Task: estimate the transition-state theory on optB88-vdW//r²SCAN+rVV10 result for bis(ethylcyclopentadienyl)ruthenium adsorbed on a full inhibitor layer of butanethiol (bound by BuSH → C4H9S* + ½ H2; 6.1 per nm²), less one molecule per cell, on bare W(110) surface (supercell area 1.48 nm², p_gas = 10 Pa) (remark: not checked against measurements; the reference layer relaxed to a lower form; with estimated vibrations).
Answer: log10 of the equilibrium site occupancy (fraction of sites) by the intact molecule at 250 °C, neglecting reactions -7.6

Task: estimate the rev-vdW-DF2//r²SCAN+rVV10 result for MoO2Cl2 adsorbed on a full inhibitor layer of aniline (bound by aniline → C6H6N* + ½ H2; 3.3 per nm²) on bare Ru(10-10) surface (supercell area of 0.92 nm²) (remark: not checked against measurements; its electronic state is in doubt; r2SCAN+rVV10's magnetism here may be an artefact; the inhibitors move aside, over an unknown barrier).
Answer: molecular adsorption energy, E(surface + molecule) − E(surface) − E(molecule) -1.00 eV

Q: What does rev-vdW-DF2//r²SCAN+rVV10 give for the reaction Ru(EtCp)2 → RuC14H17* + H* (Ru(EtCp)2 = bis(ethylcyclopentadienyl)ruthenium) at a full inhibitor layer of butanethiol (bound by BuSH → C4H9S* + H*; 0.7 per nm²) on amorphous SiO2 after drying, with exposed, strained Si and a free OH coverage of 1.4 per nm² (supercell area of 1.45 nm²) (remark: not checked against measurements; one patch of a glass that a learned potential made; the slab has a lower form)?
A: The reaction energy from the separated reactants to the adsorbed products is 0.14 eV.

Q: What does r²SCAN+rVV10 give for the reaction Ru(tmm)(CO)3 → Ru(tmm)(CO)2* + CO* (Ru(tmm)(CO)3 = tricarbonyl(trimethylenemethane)ruthenium) at a full inhibitor layer of isopropanol (bound by iPrOH → C3H7O* + ½ H2; 5.0 per nm²) on pristine TiN(100) (supercell area of 1.78 nm²) (remark: not checked against measurements)?
A: The transition-state energy relative to the separated reactants is 1.92 eV, the reaction barrier from the adsorbed state is 2.38 eV, the change in transition-state energy due to the inhibitor (inhibited − uninhibited, most favorable site on each) is 2.68 eV and the reaction energy from the separated reactants to the adsorbed products is 0.71 eV.

Q: What does r²SCAN+rVV10 give for the reaction O-H* + ZnEt2 → O-ZnEt* + C2H6 (ZnEt2 = diethylzinc) at a full inhibitor layer of butanethiol (bound by BuSH + OH* → C4H9S* + H2O; 3.3 per nm²), less one molecule per cell, on amorphous HfO2 with 6.7 OH per nm² (1.19 nm² cell) (remark: one patch of a glass that a learned potential made)?
A: The Bader charge of the reacting O atom at the transition state is -1.32 e, the Bader charge of the reacting H atom at the transition state is 0.43 e, the Bader charge of the reacting Zn atom at the transition state is 0.98 e and the Bader charge of the reacting C atom at the transition state is -0.38 e.

Q: What does r²SCAN+rVV10 give for the reaction HfCl4 → HfCl4* (between the inhibitors) at a full inhibitor layer of p-toluidine (bound by toluidine → C7H8N* + ½ H2; 4.0 per nm²), less one molecule per cell, on bare Cu(111) surface (supercell area of 1.48 nm²) (remark: not checked against measurements; the inhibitors move aside, over an unknown barrier; the top may be a constrained point on the way into the layer)?
A: The transition-state energy relative to the separated reactants is -0.08 eV and the reaction barrier from the adsorbed state is 0.47 eV.